Calculated properties

triclinic Co4(H2PO3)(H3PO2)(H2PO2)2Cl5·3H2O (P1) | r2SCAN+U+rVV10 | bulk elastic modulus 29 GPa
trigonal SrMg2F6 (P-31m) | r2SCAN | bulk elastic modulus 74 GPa